Computed values

When the (010) facet of orthorhombic calcium fluoride (CaF$_{2}$) (Pnma) (film thickness 5.5 Å) is calculated with HSE06@PBE, the valence band maximum below the vacuum level is 10.34 eV. Experiment gives CaF2 (Fm-3m) an ionisation energy of 11.96 eV (printed as work function, Fermi energy plus half the gap).
We ran SevenNet-0+D3(BJ) (machine-learned potential) on monoclinic CdHg$_{5}$Se$_{3}$S$_{3}$ (Pm) and found that its ΔE$_{f}$ is -0.26 eV/atom.
When hexagonal RuIr (P$\bar{6}$m2) is calculated with GGA-PBE, the volume per atom is 14.1 A^3/atom.
We ran PET-OMat-S (machine-learned potential) on tetragonal Al$_{4}$PAs$_{2}$Sb (P$\bar{4}$2m) and found that its volume per atom is 24.4 A^3/atom.